- hcp strontium: sX-LDA (remark: doubtful: it includes the strain energy of another functional's geometry) energy relative to fcc 9.29 meV atom⁻¹
- 4H-gold, initial structure: P63/mmc: EAM (force field) energy relative to fcc 4.78 meV atom⁻¹
- Pt (platinum) in No. 139: RPA@r²SCAN energy relative to fcc 37.78 meV atom⁻¹
- body-centered cubic aluminum: PET-MAD-S 1.6 (machine-learned potential) energy relative to fcc 112.4 meV atom⁻¹